compound; symmetry; functional; remark; magnetic moment per atom [μB/atom]
Ge₄Se₃S; Pmn2₁; r2SCAN+rVV10; -; 0.00
Hg₈Cd₇IrTe₈Se₈; P1; r2SCAN+rVV10; -; 0.03
Be₁₅PbGe₁₆P₃₂; P4̄; HSE06; -; 0.00
Ba₁₆Hf₇RuO₃₂; P4/mmm; PBE0; the magnetic order is undecided; 0.04
YMnW₂O₈; P1̄; r2SCAN+U; -; 0.00
Sc₃Ir₄Al; Pmmm; r²SCAN; -; 0.00
Ba₁₆AsP₇O₂₄N₈; Cm; r2SCANh; -; 0.00
YAg₄Ir₃(SO₄)₈; C2/m; HSE06; -; 0.00
Rb2GeTeO6; Imma; r²SCAN; -; 0.00
Ru₆Al₅Ge; Cmmm; r2SCAN+rVV10; -; 0.00
Cu₁₅AuSi₈Se₁₆S₈; P1; r2SCANh; -; 0.00
CuCd₂GaTe₄; I4̄; HSE06; -; 0.00